Computed values

HSE06 hybrid DFT run on Cs₉(CN)₂Cl₇ (P31m, no. 157) finished: computed direct band gap = 6.49 eV
r2SCAN meta-GGA run on MnInSi (P4/nmm, no. 129) finished: net magnetization = 0.00 μB/atom
r²SCAN+U run on SrCuCoF7 (C2/c) finished: K0 = 60 GPa
r²SCAN+U run on BaNi₂HfO₆ (C2/m, no. 12) finished: computed bandgap = 0.69 eV
r2SCAN meta-GGA run on VCrGe₂ (P2₁, no. 4) finished: calculated density = 7.14 g/cm3, decomposition energy ΔEd (compound minus competing phases) = 61 meV per atom, crystal binding energy relative to isolated atoms = 4.09 eV per atom, N(EF) = 0.39 per eV per atom
r2SCAN meta-GGA run on LiAgSn₂F₁₀·2H₂O (P1, no. 1), (101) slab (remark: perhaps lowered by a distortion) finished: surface energy per unit area = 0.16 J/m^2
r2SCAN meta-GGA run on Cu₃InO₃ (C2/c, no. 15) finished: calculated density = 6.48 g/cm3, decomposition energy ΔEd (compound minus competing phases) = 61 meV per atom, crystal binding energy relative to isolated atoms = 4.16 eV per atom, N(EF) = 0.03 per eV per atom
r²SCAN+rVV10 run on Y₂ZrGeSe₆ (C2/m, no. 12) finished: V/N = 27.0 A^3/atom
r²SCAN+rVV10 run on LaBiZnO₄ (P2₁, no. 4), no spin finished: E_f = -2.14 eV per atom
r²SCAN+U run on Ca2W2O7 (I41/a) finished: net magnetization = 0.18 μB/atom
r2SCAN meta-GGA run on K2Cu2TiTe4 (P42/mcm) finished: V/N = 29.7 A^3/atom
r²SCAN+U+rVV10 run on Cu₂CoSbO₅ (C2/m, no. 12) finished: computed direct band gap = 0.27 eV
a photovoltaic cell's simulation (drift-diffusion, with HSE06's gap and AMSET on r²SCAN's bands) run on Ga₅AlAs₆ (P6₃cm, no. 185), light: sun, lifetime: 1, gap: HSE06, bands: semilocal finished: photovoltaic efficiency η in sunlight = 19.0 %, PV cell open circuit voltage under solar irradiation = 0.81 V, Isc per watt of incident sunlight = 298 mA/W, FF under sunlight = 79 %
r2SCAN meta-GGA run on TcAu2Tl5 (P-1) finished: E_f = 0.00 eV per atom
r²SCAN+rVV10 run on Y₂Zn₂TaN₅ (C2, no. 5) finished: V/N = 11.8 A^3/atom
r²SCAN+rVV10 run on layered perovskite Sr₂MoO₄ finished: net magnetization = 0.00 μB/atom
r²SCAN+rVV10 run on Pb₂AsI (R3̄m, no. 166), (0001) slab finished: surface energy per unit area = 0.35 J/m^2
DFT (PBEsol) run on Mn2C (Pnnm), (210) surface finished: E_vac − EF = 4.98 eV
r²SCAN+U run on LiCoBr₂F (P1̄, no. 2) finished: V/N = 20.4 A^3/atom
r2SCAN meta-GGA run on Si₃B₂₂C₄ (P1, no. 1) finished: V/N = 8.2 A^3/atom
r²SCAN+U+rVV10 run on NiRuCl₆ (R3, no. 146) finished: max. atomic moment = 1.64 μ_B, μ0M = 0.00 T, energy of the lowest non-ferromagnetic order relative to the ferromagnetic state = -20 meV per magnetic atom
HSE06 hybrid DFT run on Cd₆TcO₈ (Fm3̄m, no. 225) finished: computed direct band gap = 1.01 eV
r²SCAN+rVV10 run on (KrF₂)(ClF₅) (P2₁2₁2₁, no. 19) finished: computed bandgap = 3.71 eV
HSE06 hybrid DFT run on Cu₄PdO₅ (Cccm, no. 66) finished: max. atomic moment = 0.71 μ_B, μ0M = 0.00 T, energy of the lowest non-ferromagnetic order relative to the ferromagnetic state = -17 meV per magnetic atom
PBEsol+DMFT at 600 K with a fixed double counting run on Fe₅Co₄Sn (R3̄m, no. 166), double counting: fixed, bands: pbesol, kelvin: 600 finished: smaller of the magnetic-ion shares of the valence and conduction band edge states in DMFT, taken as 0 when no gap exists or a wide band sets it = 0.00 %, mean persistent Fe moment (DMFT) = 2.33 μ_B
r²SCAN+rVV10 run on Ni₂Sc₂Te₅ (P2₁/m, no. 11) finished: computed bandgap = 0.00 eV
r2SCAN meta-GGA run on CsSbO₃ (R3̄, no. 148) finished: calculated density = 5.02 g/cm3, decomposition energy ΔEd (compound minus competing phases) = -9 meV per atom, crystal binding energy relative to isolated atoms = 4.06 eV per atom
HSE06, with r²SCAN's spin-orbit correction run on AgZn₂AlTe₄ (I4̄2m, no. 121), light: 638, lifetime: 1, gap: HSE06, bands: semilocal finished: computed absorber band gap in the cell = 1.87 eV
r2SCAN meta-GGA run on Ga4Sb2O9 (Pbam) finished: K0 = 108 GPa
r2SCAN meta-GGA run on CoCuGa₃ (P3m1, no. 156) finished: V/N = 14.0 A^3/atom
r2SCAN meta-GGA run on TlAgS₂ (I4̄m2, no. 119) finished: net magnetization = 0.00 μB/atom
r2SCAN meta-GGA run on Pd₇Te (Fm3̄m, no. 225) finished: calculated density = 11.56 g/cm3, decomposition energy ΔEd (compound minus competing phases) = 40 meV per atom, crystal binding energy relative to isolated atoms = 3.99 eV per atom, N(EF) = 1.29 per eV per atom